Simulation summary

[PBEsol] NiAu2In (#139): K0 = 155 GPa